Simulation summary

Task: estimate the GGA-PBEsol result for MgZn5S4Te2 (P3m1) (+1.5% biaxial strain in the (0001) plane).
Answer: ε_⊥ (normal to the (0001) plane) -0.884 %

Task: estimate the GGA-PBEsol result for wurtzite magnesium sulphide (P6_3mc, hexagonal) (+1.6% biaxial strain in the (0001) plane).
Answer: ε_⊥ (normal to the (0001) plane) -1.946 %

Q: What does r²SCAN give for CdHgZn2S4 (P3m1) (+2% biaxial strain in the (0001) plane)?
A: The ε_⊥ (normal to the (0001) plane) is -1.465 %.

Q: What does GGA-PBE give for CoNi2Cu2 (R3m) (+1% biaxial strain in the (0001) plane)?
A: The ε_⊥ (normal to the (0001) plane) is -0.616 %.